TASK predicts that interstitial oxygen near the interfaces of SiO<sub>2</sub> with the two polar faces of 4H-SiC (model 3) (1.0 Å into the amorphous SiO<sub>2</sub> from interface 1, the Si face, (0001), of 4H-SiC against SiO<sub>2</sub>, bonded to 2 Si at charge 0, bonded to 2 Si at charge -2) (remark: one site in one model; shallow levels aren't counted; the defect moves or rebonds away from this site) has a thermodynamically stable charge state over the entire 4H-SiC band gap of 0.00 e.